Calculated properties

Q: What does r2SCAN give for SrNiRuGe2 [I-4m2]?
A: The density of states within about 0.4 eV of the Fermi level is 0.394 states/eV per atom.

Q: What does HSE06 give for Ti₂CO [P4/mmm, tetragonal] (remark: doubtful: it includes the strain energy of another functional's geometry)?
A: The energy of formation is -1.80 eV/atom.

Q: What does PBEsol give for La2Ni2Au [Cmmm]?
A: The energy of formation is -0.52 eV/atom.

Task: estimate the HSE06 result for ordered TaSi₀.₅Ge₁.₅ [Amm2, orthorhombic].
Answer: volume 15.6 Å³/atom